Simulation summary

crystal & space group & method & remark & average electron effective mass [mₑ] \\
\hline
Al4 As1 Sb3 & Pmm2 & TPSS & - & 0.18 \\
Li2LaInTe4 & P2/m & r²SCAN & - & 1.16 \\
Ga1 In1 S2 & P2₁/m & r²SCAN & - & 0.40 \\
La1 Na1 O6 Ti2 & R3 & GGA-PBEsol & doubtful & 0.88 \\
Br3 I2 Tl5 & C2/m & GGA-PBEsol & - & 0.26 \\
CsKRb2Li4Te4 & I4mm & r2SCAN+D4 & - & 0.27 \\
K1 S1 Tl1 & P3m1 & r²SCAN & - & 0.30 \\
Rb4 Se1 Te1 & R-3m & HLE16 & - & 0.43 \\
Cd2HgMgS4 & Pmm2 & r²SCAN & - & 0.17 \\
Sr2NBr & R3m & GLLB-SC & - & 0.31 \\
As1 In2 Li1 S2 & I-4m2 & GAM & - & 0.12 \\
BaSrCaTeO6 & Cm & r²SCAN & - & 0.50 \\